DFT results

According to HSE06 hybrid DFT, CB electrons in SmOBr in P4/nmm, No. 129 has a Seebeck coefficient at 600 K and a carrier concentration of 1e+18 cm⁻³ of -561 μV/K, a Seebeck coefficient at 600 K and a carrier concentration of 1e+19 cm⁻³ of -366 μV/K, a Seebeck coefficient at 600 K and a carrier concentration of 1e+20 cm⁻³ of -198 μV/K and a Seebeck coefficient at 600 K and a carrier concentration of 1e+21 cm⁻³ of -144 μV/K.